r2SCAN+rVV10 run on hydroxylated α-cristobalite SiO2(101) (single silanols, 4.9 OH/nm²), surface O atom (bonded to Si, and to Zn of the adsorbate; 0.2 Å below the adsorbate-free surface's top heavy atom) beside the adsorbed product of the step O-ZnMe* + O3 → O-Zn(OOOMe)* (earlier: ZnMe2 binds at O-H and loses Me as CH4), surface coverage 0.61 nm⁻² (remark: the product may have lower forms) finished: bonded O–Si distance = 1.58 angstrom, O(surface)-Zn(adsorbate) bond distance = 1.80 angstrom
rev-vdW-DF2 run on reaction TaCpN* → Ta(Cp)* + N* on N-terminated ε-TaN(10-11) (remark: the saddle has no imaginary mode on a rigid slab) finished: dTS(Ta-N), breaking bond = 3.50 angstrom, transition-state net Bader charge of the adsorbate = -0.62 e, ZPE(TS) − ZPE(reactant state) = -0.03 eV
HSE06 run on C on Hf's site near the interface of monoclinic HfO2(001) on amorphous SiO2, m-HfO2, 0.4 Å from interface 2, 7×O coordination (remark: one site in one model) finished: net spin polarization N↑ − N↓ in charge state +2 = 0.00 Bohr magnetons, shortest interatomic distance from the C atom to a bonded neighbour, O, charge state +2 = 1.260 angstrom, IAO-based partial atomic charge on C at total charge +2 = 0.81 e
HSE06 on r2SCAN geometries run on amorphous In-Ga oxide (In:Ga = 3:1), H atom (neighbours Ga at 1.69 Å (which has 4 O), In at 2.30 Å (5 O), In at 2.32 Å (5 O); nearest O at 2.66 and 2.72 Å) at an O vacancy holding one H (charge +1; as H on metal; the missing O was bonded to 3 In and 1 Ga; nearest metals Ga at 1.8 Å, In at 2.2 Å, In at 2.3 Å, In at 2.8 Å and Ga at 3.4 Å) (remark: such values missed their lab check, which had only other elements; a learned potential made the glass) finished: ²H QCC (C_Q) = 0.052 MHz, quadrupolar asymmetry = 0.33
HSE06 run on Sc,P-codoped polar orthorhombic Hf0.5Zr0.5O2 (Pca2₁) with 6.25% Sc and 6.25% P on the cation sites, 0 GPa, Hf14Zr14Sc2P2O64 quasirandom supercell, single configuration, single domain, 1-axis on the long axis, 3-axis on the polarization vector as defined from cubic fluorite (remark: not checked against measurements; linear only in small strains; functionals disagree widely) finished: piezoelectric tensor component e33 = -0.13 C/m2
TASK run on near-interface oxygen vacancy in a-La2O3/a-SiO2, 4.0 Å from interface 2 in a-La2O3, coordinated by 4 La (remark: one site in one model; the defect moves or rebonds away from this site; not converged with the cell's size; a lower structure may be missing; the same calculation in HSE06 missed its lab check) finished: thermodynamic charge-state transition energy (+2/0) measured from the valence band top of amorphous La2O3 = 3.80 eV
rev-vdW-DF2 run on adsorbed SiH2Cl2 on Rh(100) (remark: some starts fell apart, so it may be short-lived) finished: smallest bond length between Cl of the adsorbate and Rh of the surface = 2.60 angstrom, r(Cl–Si) within the adsorbate = 2.08 angstrom, r(Si–H) within the adsorbate = 1.49 angstrom
r²SCAN run on amorphous In-Zn oxide (In:Zn = 5:1), O atom (bonded to 3 In and 1 Zn; 3.57 Å from the defect) at an O vacancy (charge +2; the missing O was bonded to 2 In and 1 Zn; nearest metals Zn at 2.3 Å, In at 2.3 Å, In at 2.5 Å, Zn at 3.0 Å and Zn at 3.1 Å) (remark: such values missed their lab check; a learned potential made the glass; the sign means little, as η is near 1) finished: electric quadrupole coupling constant C_Q of the O-17 nucleus = 3.09 MHz, quadrupolar asymmetry = 0.96
HSE06 (partly with r2SCAN force constants) + T-matrix and Boltzmann transport run on β-Ga2O3 [C2/m], K on Ga's site, octahedral Ga site, charge -2, no free-carrier scattering, 1e20 defects/cm³ (remark: the same calculation in r2SCAN missed its lab check on dopants that give free carriers; the defect's scattering is probably a little low; the longest shear waves are probably too slow) finished: average rate of phonon scattering by defects at 1 THz = 0.60 ns⁻¹
r²SCAN run on amorphous mixed oxide of indium, gallium and zinc in the atomic proportions 2:1:3, O atom (bonded to 2 In and 2 Zn; 2.78 Å from the defect) at an O vacancy holding one H (charge +1; as H on metal; the missing O was bonded to 2 In and 2 Zn; nearest metals Zn at 1.8 Å, In at 2.0 Å, In at 2.5 Å, Zn at 2.7 Å and In at 3.5 Å) (remark: such values missed their lab check; a learned potential made the glass) finished: electric quadrupole coupling constant C_Q of the O-17 nucleus = -2.25 MHz, quadrupolar asymmetry = 0.72
LAK on r2SCAN geometries run on amorphous In-Ga-Zn oxide (In:Ga:Zn = 1:1:2), O atom (bonded to 1 Ga and 2 Zn at 1.82 to 1.97 Å), defect-free, quenched sample 8 (remark: such values missed their lab check; a learned potential made the glass; the sign means little, as η is near 1) finished: electric quadrupole coupling constant C_Q of the O-17 nucleus = -4.15 MHz
optB86b-vdW on r2SCAN geometries run on NbAl3 (niobium trialuminide) [I4/mmm], La dissolved, rich limits from the elemental reference phases or the onset of spontaneous vacancy formation, neglecting secondary compound phases (remark: the same calculation in r2SCAN missed its lab check) finished: equilibrium activation energy for diffusion by the Al vacancy mechanism, relative to its most stable site (Nb-rich limit) = 2.94 eV, equilibrium Ea for Al-vacancy-assisted diffusion from the ground-state site, Al-rich = 5.46 eV
ωB97M-V/SMD//B3LYP-D4 run on the transition state in the aqueous cleavage of the Zr-O bond of Zr(OH)3-OZr(OH)3 (a cluster model of ZrO2) by OH⁻, 1 further explicit water, etchant at 1 mol/L, hydrolysis; at this point: Zr-O breaks finished: Zr(central)–O(leaving) Wiberg index = 0.05, IAO atomic charge at the Zr centre = 1.80 e, q_IAO(leaving O) = -0.89 e
r²SCAN run on CuAl2 [I4/mcm], free-standing 3.11 nm thick (110) film, 29 atomic layers, both faces Al-terminated and cut 1.35 Å above the next Al layer, with 4.9 F atoms/nm² adsorbed in an ordered layer on the top face, 300 K, current along [001] (remark: not checked against measurements) finished: ballistic electrical conductance per unit width with a rigid -0.2 eV shift of the Fermi level = 26.4 G₀/nm, ballistic electrical conductance per unit width with a rigid -0.1 eV shift of the Fermi level = 27.1 G₀/nm, ballistic electrical conductance per unit width with a rigid +0.1 eV shift of the Fermi level = 27.4 G₀/nm, ballistic electrical conductance per unit width with a rigid +0.2 eV shift of the Fermi level = 26.9 G₀/nm
PBEsol run on OH-terminated Si(111) (one OH per surface Si atom), band of the O-H stretch of hydrogen-bonded OH bonded to Si (2 modes per cell) at the reacting site after the step O-H* + MoO2Cl2 → O-MoO2Cl* + HCl, computational cell 1.2 nm² in area (remark: an idealized termination; the product may have lower forms) finished: intensity-weighted harmonic frequency ΣI_iω_i/ΣI_i = 3374 cm^-1
harmonic transition-state theory on optB88-vdW//rev-vdW-DF2 run on N2H4(ads) → 2 NH2(ads) on Ru(10-15) with 8.9 preadsorbed O atoms per nm², slab area 1.35 × 10⁻¹⁴ cm² per cell (remark: the same calculation in rev-vdW-DF2 missed its lab check on clean surfaces' barriers; the layer rearranges into a higher form than its reference, and a lower one may exist; the search may have missed a lower arrangement of the layer) finished: log10 of the forward rate constant in s⁻¹ at 200 °C = 5.7, log10 of the forward rate constant in s⁻¹ at 300 °C = 7.1, log10 of the forward rate constant in s⁻¹ at 400 °C = 8.1, log10 of the reverse rate coefficient in s⁻¹ per surface site at 300 °C, for unit coverages of the reacting species = -6.4
HSE06 on r2SCAN geometries run on amorphous oxide of In and Ga in the atomic ratio 1:1, O atom (of a hydroxyl; neighbours Ga at 1.92 Å (which has 4 O), In at 2.17 Å (5 O); H at 0.974 Å; 0.97 Å from the defect) at interstitial H (charge -1; as a hydroxyl; nearest metals Ga at 2.4 Å, In at 2.7 Å, In at 2.8 Å, Ga at 3.0 Å and Ga at 3.1 Å) (remark: such values missed their lab check; a learned potential made the glass; it may ionize in a larger cell; metals trap two of the electrons, and in HSE06 such forms are almost never as stable as charge +1; the sign means little, as η is near 1) finished: electric quadrupole coupling constant C_Q of the O-17 nucleus = -6.87 MHz, quadrupolar asymmetry = 0.91
r2SCAN+rVV10 run on (10-10) facet of LaCl3, reaction La(C2H5)2* + Cl* + C2H6(g) → La(C2H5)3* + HCl(g) at a top La atom (originally bonded to 8 Cl), periodic surface cell, 1.96 nm² in area (remark: not checked against measurements) finished: reaction energy for uptake of the ligand = 3.34 eV
HSE06 run on monoclinic zirconium dioxide, F substituting for O, substitutional on Wyckoff letter e (multiplicity 4), CN(Zr) = 3, CN(O) = 1, overall mean neighbour distance 2.21 Å (remark: this method missed its lab check on levels) finished: PL FWHM (300 K, hole capture, initial charge 0) = 0.61 eV
HSE06 ΔSCF on r2SCAN+rVV10 geometries run on hydroxylated wurtzite ZnO(0001) with a bridging OH density of 5.6 × 10¹⁴ cm⁻², surface O atom (bonded to H and 2 Zn; 0.1 Å above the adsorbate-free surface's top heavy atom) beside the adsorbed product of the step OH* + AcOH → OAc* + H2O, surface coverage 0.92 nm⁻² (remark: the slab has an unscreened polarization field; the slab's own field lowers the top's lines by roughly 0.2 eV against the substrate's; the product may have lower forms) finished: O 1s BE (vs. E_vac of the adsorbate-free surface, one-point calibration to experiment) = 534.25 eV, ΔBE(O 1s) vs. the substrate peak = 1.14 eV
PBE0-D3(BJ) on r2SCAN+rVV10 geometries run on HfAl2O5 in the amorphous state, reaction Hf-O + NH3 → Hf-NH2 + H-O of one molecule with one Hf-O bond, one 1.95 Å bond chosen for a low-energy saddle point, first coordination shell 6 O around the attacked Hf and 1 Al + 1 Hf around the leaving O, whose bond angle is 161° (remark: not checked against measurements; a learned potential made the glass; other bonds change too; the search is unsure in glasses with a metal; includes a lasting rearrangement of the glass) finished: energy of the molecular precursor state relative to the gas-phase molecule plus the empty glass = 0.76 eV
r²SCAN run on amorphous oxide of In and Ga in the atomic ratio 2:1, In atom (bonded to 5 O; 3.80 Å from the defect) at interstitial H (charge -1; as H on metal; nearest metals In at 1.8 Å, In at 1.8 Å, Ga at 3.0 Å, Ga at 3.1 Å and In at 3.3 Å) (remark: such values missed their lab check, which had only other elements; a learned potential made the glass; usually not the lowest form at this charge; the sign means little, as η is near 1) finished: ¹¹⁵In quadrupolar coupling constant C_Q = -284 MHz, quadrupolar asymmetry = 0.93
r2SCAN+rVV10 run on Sn adatom on Mo(100) (remark: this method missed its lab check on metal adatoms; the slab's magnetism may be an artefact) finished: adsorption energy relative to the free atom (negative = bound) = -5.398 eV
r²SCAN run on MgO (magnesium oxide), complex formed by a missing O atom and Ti substituting for Mg, charge-state-specific ground-state geometry (remark: the supercell may bias an open shell's anisotropy; not checked against measurements) finished: minimum dE_f/dε over defect orientations for biaxial tensile strain in the (001) plane, charge state 0 = -80 meV/%, biaxial strain coefficient of the defect formation energy ((001) plane, tensile positive), highest value over all orientations, charge state 0 = -55 meV/%, dE_f/dε for uniaxial stress ∥ [110] (ε > 0 in tension, q = 0, min. over orientations) = -38 meV/%, maximum ∂E_form/∂ε over orientations, uniaxial tension along [110] with lateral relaxation, charge state 0 = -26 meV/%
r²SCAN run on Si dangling bond (backed by two Si and one Ge) with added H near the interface of nitrided SiO2 on Si0.75Ge0.25(110) strained to Si, located in Si0.75Ge0.25, interface 2 at a distance of 1.0 Å (remark: one site in one model; a lower structure may be missing; the same calculation in HSE06 missed its lab check) finished: energy released on binding a free H atom, with the defect in charge state 0 both before and after = 3.43 eV, H BE w.r.t. isolated atom (Fermi level at Si0.75Ge0.25 VB maximum, positive = bound) = 3.43 eV, H binding energy Eb (free-atom reference, positive if bound, EF at Si0.75Ge0.25 midgap) = 3.43 eV, binding energy with respect to free atomic hydrogen for a Fermi level at the Si0.75Ge0.25 conduction-band edge (positive means favourable) = 3.31 eV
LC-ωPBE-D3(BJ)/SMD//B3LYP-D4 run on the aqueous cleavage of the Si-O bond of Si(OH)3-OH by H3PO4, 6 further explicit waters, etchant at 1 mol/L, associative path (remark: this method missed its lab check) finished: Gibbs energy of activation at 25 °C taken as the largest increase from the reactants or any preceding minimum = 65.6 kJ/mol, lg(k/s⁻¹) per bond from Eyring theory at 25 °C and c(etchant) = 1 mol/L = 1.3
ωB97X-D3(BJ) run on transition state of the gas-phase ligand metathesis of Pt(CH3)2(CO)2 with AlH3 yielding PtH(CH3)(CO)2 and AlH2(CH3), along the singlet reaction coordinate finished: length of the developing aluminum–carbon bond = 2.39 angstrom, Mayer bond index for the forming Al-C bond = 0.30
HSE06-D3//r2SCAN+rVV10 run on SiH2Cl2 adsorbed on the clean β-Si3N4(10-10) surface, coverage 0.76 per nm², reacted: split into SiH2Cl (on N) and Cl (on Si), 1 Si-Cl bond opened (remark: not checked against measurements; other products may be lower) finished: reactive adsorption energy relative to the gas-phase molecule (negative = exothermic) = -4.38 eV
LDA run on polar orthorhombic (Pca21) HfO2 with La on 12.5% of the cation sites and Mo on 6.25% of the cation sites, stress-free, one quasi-random Hf26La4Mo2O64 cell, single domain, axis 1 the long one and 3 along the polarization as counted from fluorite (remark: not checked against measurements; uncertain, as one strain is very soft) finished: piezoelectric strain coefficient d33 = -4.1 pm/V, piezoelectric strain coefficient d31 = -3.5 pm/V, piezoelectric strain coefficient d32 = -0.3 pm/V, piezoelectric strain coefficient d15 = -1.3 pm/V, piezoelectric strain coefficient d24 = 10.3 pm/V
r2SCAN-D4//ωB97X-D3(BJ) run on the gas-phase protolysis Pt(CH3)3Cp + HI → Pt(CH3)2CpI + CH4 (remark: the same calculation in ωB97M-V missed its lab check on activation energies) finished: singlet TS enthalpy at 298 K with respect to the isolated reactants (step 1 of 2) = 74.0 kJ/mol
r2SCAN with semicore states run on amorphous oxide of Ga and Zn in the atomic ratio 1:1, Zn atom (bonded to 5 O at 1.93 to 2.28 Å), melt-quench model no. 5, without defects (remark: such values missed their lab check; a learned potential made the glass) finished: ⁶⁷Zn C_Q = 20.8 MHz
DD-PBE0 on HSE06 geometries run on cubic boron nitride, complex formed by a missing N atom and S substituting for N, charge +1, spin 1/2, about Cs symmetry, nucleus: N with 4 B at 1.55 to 1.58 Å, 3.14 Å from the atom with the most spin, mean of 2 alike (remark: a lower, rearranged state exists) finished: isotropic part of the nitrogen-14 hyperfine tensor = 11.0 MHz, dipolar hyperfine coupling T of ¹⁴N (A∥ = A_iso + 2T) = 0.98 MHz, spin density integrated over the atom's Voronoi cell = 0.016 electrons